First-principles data

* amorphous In-Ga-Zn-O (In:Ga:Zn = 1:4:1), Ga atom (neighbours O at 1.86, 1.86, 1.88 and 1.90 Å; nearest metal Ga at 2.90 Å; 3.8 Å from the defect) at an O vacancy (charge +1; the missing O was bonded to 2 Ga and 1 Zn; nearest metals Ga at 1.7 Å, Zn at 1.7 Å, Ga at 2.9 Å, Ga at 3.1 Å and Ga at 3.3 Å): HSE06 on r²SCAN geometries (remark: not checked against measurements; a learned potential made the glass; this method's Ga and In couplings were 30 to 70% too small in two measured radicals; the isotropic part lacks core polarization; this form is never the stable one in HSE06) isotropic ⁶⁹Ga hyperfine interaction A_iso 49.1 MHz, principal ⁶⁹Ga hyperfine coupling constant of smallest magnitude 46.2 MHz, ⁶⁹Ga hyperfine tensor eigenvalue of second-largest magnitude 47.8 MHz, ⁶⁹Ga hyperfine principal value (largest in magnitude) 53.5 MHz